Compound & Symmetry & Case & Method & Remark & Result \\
\hline
m-zirconia & - & substitutional cadmium on the zirconium site, N↑ − N↓ equivalent to 0 μB at q = 0 and 1 μB at q = -1 & DD-r²SCAN & a lower electronic state was found; one charge is never the lowest (negative U); one vibration describes it poorly; the host also self-traps holes; from an extrapolated curve; such barriers missed their lab check, and real ones can be far lower & nonradiative hole capture barrier in the Marcus approximation, charge state -1 before capture 0.18 eV \\
non-crystalline In-Zn oxide of metal composition In:Zn = 5:1 & - & O atom (bonded to 2 In and 2 Zn; 2.80 Å from the defect) at interstitial H (charge -1; as H on metal; nearest metals In at 1.9 Å, In at 1.9 Å, In at 3.2 Å, In at 3.2 Å and In at 3.5 Å) & r2SCAN & not checked against measurements; a learned potential made the glass; usually not the lowest form at this charge; includes a lasting rearrangement of the glass; without the cell's charged background, about 0.2 eV higher per unit of positive charge; with the core hole its sign may differ & O 1s binding energy shift without final-state effects, relative to the O average in the defect-free film -0.09 eV; O 1s BE shift (initial state only, same atom, defective minus pristine) 0.03 eV \\
low-density amorphous InGaZnO$_4$ (5.53 g/cm³) & - & O atom (bonded to 1 In and 2 Ga; 3.70 Å from the defect) at interstitial H (charge +1; as a hydroxyl; nearest metals In at 2.7 Å, In at 2.8 Å, In at 3.0 Å, Ga at 3.2 Å and Ga at 3.3 Å) & HSE06 on r²SCAN geometries & such values missed their lab check; a learned potential made the glass; includes a lasting rearrangement of the glass & C_Q (e²qQ/h) of ¹⁷O 5.63 MHz \\
gas-phase reaction Ru(dmpd)2 + Si(OH)(NH2)3 → Ru(OSi(NH2)3)(dmpd) + Hdmpd & - & second reactant: a molecular model of a silanol on nitride; surface modeled: silicon nitride; Hdmpd: 2,4-dimethyl-1,3-pentadiene, dmpd: 2,4-dimethylpentadienyl & ωB97X-D3(BJ) & the new group bends back onto the metal, which a surface may not allow & length of the newly formed Ru–O bond in the first product 2.01 Å; MBO(Ru–O) for the new bond in the first product 0.58; q_Ru (Hirshfeld, product 1) 0.39 e \\
non-crystalline In-Ga oxide of metal composition In:Ga = 1:1 & - & Ga atom (bonded to 4 O; 3.81 Å from the defect) at an O vacancy (charge 0; the missing O was bonded to 2 In and 1 Ga; nearest metals Ga at 1.6 Å, In at 2.0 Å, In at 2.3 Å, In at 3.6 Å and In at 3.7 Å) & HSE06 on r²SCAN geometries & such values missed their lab check; a learned potential made the glass; the sign means little, as η is near 1 & ⁷¹Ga QCC (C_Q) -19.2 MHz \\
ZnS(110) (B3 structure) with a partially dissociated H$_2$S layer (1:1 with surface Zn, one-third present as SH + H) & - & band of the torsion of SH bonded to Zn (mixed with the torsion of SH2 bonded to Zn; one mode per cell) at the reacting site before the step S-H* + MoO2Cl2 → S-MoO2Cl* + HCl, simulation cell of 1.2 nm² & r²SCAN+rVV10 & less sure, as it couples to atoms that were held & assigned motion's contribution to the vibrational band 70 % \\
4H-silicon carbide & - & complex of substitutional gallium on the silicon site and an interstitial oxygen atom, 4H polytype, charge 0, spin 1/2, on the quasi-cubic site of Si, about Cs symmetry, nucleus: C with 4 Si at 1.86 to 1.90 Å, 2.83 Å from the atom with the most spin, mean of 2 alike & HSE06 & - & ¹³C hyperfine A-tensor eigenvalue closest to zero 16.7 MHz; A(¹³C) principal value (second largest in magnitude) 17.0 MHz; A(¹³C) principal value (largest in magnitude) 28.2 MHz; core-polarization contribution to the ¹³C isotropic hyperfine coupling constant -3.46 MHz \\
Ga–N bond cleavage in Ga(NH$_2$)$_2$(NH$_3$)-NHGa(NH$_2$)$_2$(NH$_3$) (a cluster model of GaN) by F⁻ in aqueous solution & - & 3 extra explicit H2O, [etchant] = 1 M, incoming ligand coordinates to the metal first & ωB97M-V/SMD//B3LYP-D4 & this method missed its lab check; includes the metal's uptake of water; the metal may hold too few waters; forms with a further bridge, which can be much lower, were left out & relative Gibbs energy of the pre-reactive complex (25 °C, separated reactants as zero) -40.7 kJ/mol; activation free energy from the separated reactants to the first transition state (Ga–F bond formation) at 25 °C 2.9 kJ/mol; G(intermediate) − G(separated reactants) at 25 °C (bond intact, new non-aqua ligand on the metal) -14.3 kJ/mol; relative free energy of TS2 at 25 °C (Ga-N cleavage, separated reactants taken as zero) 10.6 kJ/mol; G(product complex) − G(separated reactants) at 25 °C -17.0 kJ/mol \\
rutile germanium dioxide & P4$_2$/mnm & substitutional bismuth on the germanium site, chemical potentials referenced to the elemental phases & r²SCAN with HSE06 band edges & not checked against measurements & formation energy for E$_F$ in the middle of the band gap 4.14 eV; favoured charge state with the Fermi energy at the middle of the band gap 1 e \\
gas-phase ligand exchange Ta((CH3)3CN)(N(CH3)2)3 + AlH3 → TaH((CH3)3CN)(N(CH3)2)2 + AlH2(N(CH3)2) & - & - & ωB97M-V//ωB97X-D3(BJ) & not checked against measurements & ΔG$_{rxn}$ (400 °C, 1 bar) -37.8 kJ/mol \\
near-interfacial H_i defect in the SiO$_2$-on-Si(001) structure (model #2) & - & 0.1 Å deep in the Si from interface 1, bonds to 2 Si at charge +1 vs. 1 Si at charge -1 & HSE06 & one site in one model; includes a wider rearrangement of the stack; its rebonding leaves an atom further out short of a bond; its depth differs with its charge; this method missed its lab check & U_eff = E(q+1) + E(q−1) − 2E(q) at q = 0 -0.17 eV \\
barium-doped Hf$_{0.25}$Zr$_{0.75}$O$_2$ in the polar Pca2_1 phase, Ba on 3.12% of cation sites with compensating V_O on 1.56% of O sites & - & stress-free, Zr$_{24}$Hf$_7$BaO$_{63}$ SQS supercell, one configuration & LDA & - & average clamped static dielectric constant 24.1; static dielectric constant for E ∥ a (long axis), clamped cell 21.2; b-axis static k value at fixed strain 25.5; static dielectric constant parallel to the polarization axis c at constant strain 25.6 \\